First-principles data

CdLi2Ge3 [P3m1] by r2SCAN -> E_form -0.1 eV atom⁻¹
SnBiBa3O4 [P-1] by r2SCAN -> E_form -2.2 eV atom⁻¹
Ag5Ti3Sr [Pmma] by r2SCAN -> E_form -0.1 eV atom⁻¹
MoV2O7 [P2_1] by r²SCAN+U+rVV10 -> E_form -2.2 eV atom⁻¹
AlBi2O5 [Cc] by r²SCAN+rVV10 -> E_form -1.9 eV atom⁻¹
InCsTe2 [I4/mcm] by r²SCAN+rVV10 -> E_form -0.9 eV atom⁻¹
Sn2WO7 [P21] by r²SCAN+rVV10 -> E_form -2.1 eV atom⁻¹
Fe2WO6 [R3m] by r2SCAN -> E_form -1.8 eV atom⁻¹
Y4O5 [C2/m] by r2SCAN -> E_form -3.5 eV atom⁻¹
IrInO [P-3], NSP calculation by r2SCAN -> E_form -0.9 eV atom⁻¹
Cu9Ge7Mo4Te20 [P-1], NSP calculation by r²SCAN+rVV10 -> E_form -0.1 eV atom⁻¹
W2BaO7 [P2_1/c] by r2SCAN -> E_form -2.6 eV atom⁻¹
AlSr2AsO6 [P6_3mc] by r2SCAN -> E_form -2.7 eV atom⁻¹
Th2InFeAsO5 [P2_1/m] by r2SCAN -> E_form -2.8 eV atom⁻¹
Mg5SnC6N12 [P-3m1] by r2SCAN -> E_form -0.6 eV atom⁻¹
Zr3O4NF [Amm2] by r2SCAN -> E_form -3.2 eV atom⁻¹
MnFe6In4TiO18 [P21212] by r²SCAN+U -> E_form -1.9 eV atom⁻¹
TaW2Ge [P4/mmm] by r2SCAN -> E_form -0.1 eV atom⁻¹
Mo10O27 [P2/m] by r²SCAN+U -> E_form -1.9 eV atom⁻¹
MnNi3Al4 [R-3m] by r2SCAN -> E_form -0.4 eV atom⁻¹
Cu2Ni2Co [R-3m] by r2SCAN -> E_form 0.0 eV atom⁻¹
TiNi2BiO6 [R3] by r²SCAN+U+rVV10 -> E_form -1.8 eV atom⁻¹
CdLi2Ge [Fm-3m] by r2SCAN -> E_form -0.3 eV atom⁻¹
Sc3B4C [Cm] by r2SCAN -> E_form -0.8 eV atom⁻¹
Sr4O2(SO4)S [P1] by r2SCAN -> E_form -2.5 eV atom⁻¹
CdSrFr2At6 [I4/m] by r²SCAN+rVV10 -> E_form -1.3 eV atom⁻¹
ScNiCaO4 [P2_1/c] by r²SCAN+U -> E_form -2.7 eV atom⁻¹
Ag3CuTeS [I41md] by HSE06+D3 -> E_form -0.1 eV atom⁻¹
SrCaFeRuO6 [P21] by r2SCAN -> E_form -2.2 eV atom⁻¹
MoMn2O6 [P312] by r²SCAN+U -> E_form -1.9 eV atom⁻¹
IrBiYO5 [P2_1/c] by r²SCAN+rVV10 -> E_form -1.9 eV atom⁻¹
NbO2 [I41/amd] by r²SCANh -> E_form -2.7 eV atom⁻¹ [expt.: NbO2 (I41/a): formation enthalpy = -795 kJ/mol (298 K)]